DFT results

Within rev-vdW-DF2, adsorbed SiH3 on clean Pnma NiSi(010), with b the shortest cell edge (associative (non-dissociative) adsorption at 0.89 nm⁻²) (remark: may include a relaxation of the slab itself; the thin slab distorts; the surface is metastable, as it has a lower form; at best metastable, as a reacted form is lower in r2SCAN+rVV10) is found to have a shortest bond from adsorbate Si to surface Ni of 2.33 Å.